KYTe2 in R-3m | r²SCAN+rVV10 | effective mass of electrons 0.50 m_0
CaSn2O5 in Cmcm | r2SCAN | effective mass of electrons 0.31 m_0
M'-YTaO4 in P2/c | r2SCAN | effective mass of electrons 1.88 m_0
monoclinic ZrICl in P21/m, No. 11 | r²SCAN, without spin-orbit coupling | effective mass of electrons 0.90 m_0
LiNbO3-type SnMgO3 | r2SCAN | effective mass of electrons 0.33 m_0
gamma-CuI in F-43m | r2SCAN | effective mass of electrons 0.20 m_0; vs lab value: electron mass 0.3 m_e (γ, zincblende)
orthorhombic W2SBr2 in Cmcm, No. 63 | r²SCAN+rVV10 | effective mass of electrons 1.26 m_0
tetragonal SnCaN2 in I-42d, No. 122 | r2SCAN | effective mass of electrons 0.28 m_0